reaction PtF6(g) + 6 CH3CH2I(g) + 3 H2(g) → Pt(s) + 6 C2H4(g) + 6 HF(g) + 6 HI(g) by r2SCAN+rVV10//rev-vdW-DF2 (remark: this method missed its lab check, putting depositions too far uphill) -> reaction energy (electronic) -1.39 eV, Gibbs free energy of reaction at 200 °C and 1 bar partial pressure of each gas -7.48 eV, Gibbs free energy of reaction at 300 °C and 1 bar partial pressure of each gas -8.62 eV, Gibbs free energy of reaction at 400 °C and 1 bar partial pressure of each gas -9.75 eV
aluminum nitride, complex formed by a Be dopant on an Al site and a Be dopant on an Al site, charge -1, spin 1/2, about Cs symmetry, nucleus: N with 1 Be at 1.84 Å and 3 Al at 1.86 Å, 2.75 Å from the atom with the most spin by PBEsol on HSE06 geometries -> isotropic part of the nitrogen-14 hyperfine tensor 9.40 MHz, ¹⁴N anisotropic hyperfine constant b (A∥ = a + 2b) 4.95 MHz, ¹⁴N nuclear quadrupole coupling constant 0.75 MHz, Voronoi atomic spin population ρ 0.098 electrons